Crystal  Symmetry  System  Theory  3D migration barrier [eV]
tetragonal InY5Ge2  I4/mcm  Y diffusion via vacancies, path: the easiest that leads in all three directions  r²SCAN on a learned potential's paths  1.31
β-NaFeO2-type MgSiN2  -  Mg diffusion via vacancies, ion charge: 2, path: the easiest that leads in all three directions  r²SCAN on a learned potential's paths  1.09
orthorhombic AlGaCa2O5  Ima2  Ca diffusion via vacancies, ion charge: 2, path: the easiest that leads in all three directions  r²SCAN on a learned potential's paths  2.56
orthorhombic MgGeN2  Pna2_1  Mg diffusion via vacancies, ion charge: 2, path: the easiest that leads in all three directions  r²SCAN on a learned potential's paths  1.37
geikielite (TiMgO3)  -  Mg diffusion via vacancies, ion charge: 2, path: the easiest that leads in all three directions  r²SCAN on a learned potential's paths  1.12
monoclinic SrBa5O6  C2/m  Ba diffusion via vacancies, ion charge: 2, path: the easiest that leads in all three directions  r²SCAN on a learned potential's paths  1.38
AgCu2F6  C2/m  Ag migration by the vacancy mechanism, path: the easiest that leads in all three directions  r²SCAN on a learned potential's paths  1.38
monoclinic AuBa3Si2  P2_1/c  Ba diffusion via vacancies, path: the easiest that leads in all three directions  r²SCAN on a learned potential's paths  0.63
3R-NbSe2  -  Se diffusion via vacancies, path: the easiest that leads in all three directions  r²SCAN+rVV10 on a learned potential's paths  3.27
SrMg2Bi2  P-3m1  Bi migration by the vacancy mechanism, charge: -3, path: the easiest that leads in all three directions  r²SCAN+rVV10 on a learned potential's paths  3.23
vysotskite (PdS)  -  Pd diffusion via vacancies, ion charge: 2, path: the easiest that leads in all three directions  r²SCAN on a learned potential's paths  1.88
C14 Mg2Ca  -  Mg diffusion via vacancies, path: the easiest that leads in all three directions  r²SCAN on a learned potential's paths  0.66
TiPt8  I4/mmm  Pt migration by the vacancy mechanism, path: the easiest that leads in all three directions  r²SCAN on a learned potential's paths  1.53
inverse spinel Zn2SnO4  Imma  Zn migration by the vacancy mechanism, charge: 2, path: the easiest that leads in all three directions  r²SCAN on a learned potential's paths  1.59
tetragonal SnGa2MgN4  I-42m  N diffusion via vacancies, ion charge: -3, path: the easiest that leads in all three directions  r²SCAN on a learned potential's paths  2.57
hexagonal Ni12Zr2P7  P-6  interstitial Ni diffusion, path: the easiest that leads in all three directions  r²SCAN on a learned potential's paths  3.05